{"compound": "single HfS₂ sheet placed on a single polar sheet of CuInP₂Se₆", "system": "√3×√3 on 1×1 cells, rotated by 30°, the polar layer strained to fit", "method": "r²SCAN+rVV10", "remark": "not checked against measurements", "CuInP₂Se₆ layer strain (biaxial) [%]": -2.08, "magnitude of the dipole-induced potential step across an isolated CuInP₂Se₆ layer on this lattice [V]": 0.374, "HfS₂ layer strain (biaxial) [%]": 0.00}